{"formula": "IrNiTi2(111) slab", "sg": "Fm-3m", "case": "terminated by a half layer of Ni over Ti", "xc": "r2SCAN", "tensile surface stress averaged over directions [N/m]": 2.8}
{"formula": "K2Rb2OI2", "sg": "I4/mmm", "case": "holmium at the potassium position, in the growth limit that most favours this defect", "xc": "r²SCAN+rVV10 with HSE06 band edges", "remark": "further charges may be stable", "formation energy with Fermi level in mid gap [eV]": 3.60}
{"formula": "SnGeO3", "sg": "P21/c", "xc": "HSE06", "calculated layer band gap [eV]": 3.40}
{"formula": "tricadmium silicate (Cd3SiO5)", "sg": "P4/nmm", "case": "interstitial oxygen", "xc": "DD-RSH-CAM", "remark": "further charges may be stable", "transition level above valence band (+1/0) [eV]": 2.23, "transition level below conduction band (+1/0) [eV]": 1.50, "transition level above valence band (0/-2) [eV]": 3.65, "transition level below conduction band (0/-2) [eV]": 0.08}